Formula  Space group  Case  Functional  Remark  Result
α-cristobalite SiO2(101) with 4.9 single silanols per nm²  -  band of the twist of CH2 bonded to two C (mixed with the wag of CH2 bonded to two C; the higher in wavenumber of 2 such; one mode per cell) at the reacting site after the step Ru(chd)(CO)3 → Ru(chd)(CO)2* + CO (chd = 1,3-cyclohexadiene), 1.6 nm² cell  DFT-PBEsol  such values missed their lab check in r2SCAN+rVV10; the product may have lower forms  wave number (harmonic) 1207 1/cm
4H-CSi  -  magnesium on the silicon site adjacent to gallium on the silicon site, 4H polytype, charge 0, Cs symmetry, local vibrational mode: the highest of 3, mostly of atoms other than the defect's Mg, in a phonon gap  RPBE at r2SCAN's lattice  its lab check passed, but had no case like this  wave number within the harmonic approximation 661 1/cm
Si (001) (2×1 phase, H-capped elsewhere)  -  band of the antisymmetric deformation of GeH3 bonded to Ge (mixed with the antisymmetric deformation of GeH3 bonded to Si; 2 modes per cell) at the reacting site after the step Ge2H6(g) → GeH3* + GeH3* (at the two atoms of one dimer (bare Si and bare Ge)), in-plane cell area of 2.4 nm²  r2SCAN+rVV10  the product may have lower forms  harmonic freq. (intensity-weighted avg.) 877 1/cm; harmonic wavenumber after deuteration (H → D) 623 1/cm
alpha-GaN  -  interstitial beryllium atom adjacent to boron on the gallium site, charge +2, Cs symmetry, local vibrational mode: the 13th highest of 13, mostly of atoms other than the defect's B and Be, in a phonon gap  DFT-r2SCAN  its lab check passed, but had no case like this  wave number within the harmonic approximation 351 1/cm; harmonic LVM frequency for ¹⁰B instead of ¹¹B at the defect B site 352 1/cm
bare Ru(0001)  -  band of the rock of CH3 bonded to Ru and Si (mixed with the rock of CH3 bonded to Si; the 3rd highest in wavenumber of 3 such; 3 modes per cell) at the reacting site after the step SiHMe3 → SiMe3* + H*, 1.0 nm² cell  rev-vdW-DF2  such values missed their lab check in r2SCAN+rVV10; the product may have lower forms  harmonic freq. (intensity-weighted avg.) 696 1/cm
hydroxylated monoclinic HfO2(001), with 7.6 bridging OH per nm²  -  band of the O-H stretch of OH bonded to two Hf (the higher in wavenumber of 2 such; one mode per cell) at the reacting site after the step O-H* + O-MoO2Cl* → (O)2MoO2* + HCl (earlier: MoO2Cl2 binds at O-H and loses Cl as HCl), 1.1 nm² cell  r2SCAN+rVV10  such values missed their lab check in r2SCAN+rVV10; the product may have lower forms  wave number (harmonic) 3843 1/cm; anharmonic frequency (Morse estimate) 3657 1/cm; harmonic wavenumber after deuteration (H → D) 2797 1/cm
2H-AlN  -  nitrogen interstitial adjacent to zirconium on the aluminum site, charge +1, C1 but nearly Cs symmetry, local vibrational mode: the only one, mainly a stretch of N-N  DFT-r2SCAN  the structure changed as it relaxed  wave number within the harmonic approximation 1307 1/cm; harmonic LVM frequency (defect nitrogen as ¹⁵N instead of ¹⁴N) 1287 1/cm; ω<sub>harm</sub> (¹⁴N → ¹⁵N at an N 1.35 Å from the defect N) 1285 1/cm
β-Si<sub>3</sub>N<sub>4</sub>(0001) surface terminated with 6.0 NH<sub>2</sub> and 6.0 NH per nm²  -  band of the symmetric N-H stretch of weakly hydrogen-bonded NH2 bonded to Si (2 modes per cell) at the reacting site after the step N-H* + HfBr4 → N-HfBr3* + HBr, in-plane cell area of 1.5 nm²  rev-vdW-DF2  such values missed their lab check in r2SCAN+rVV10; the product may have lower forms  harmonic freq. (intensity-weighted avg.) 3356 1/cm
CuAu-I ordered InGaAs2  P-4m2  vacancy of In next to interstitial H, In and Ga in alternate (001) planes (the real alloy is mostly random), charge -2, Cs symmetry, local vibrational mode: the 2nd highest of 3, a bend or wag of H across its bond to As  HSE06 at r2SCAN's lattice  -  vibrational wavenumber in the harmonic approximation using a cell with 64 sites and a single k point 589 1/cm
amorphous InGaZnO<sub>4</sub> with 6.9 OH/nm²  -  band of the O-H stretch of OH bonded to two Zn (one mode per cell) at the reacting site before the step O-H* + WF6 → O-WF5* + HF, in-plane cell area of 1.2 nm²  rev-vdW-DF2  such values missed their lab check in r2SCAN+rVV10; one small patch, and a learned potential made the glass  wave number (harmonic) 3507 1/cm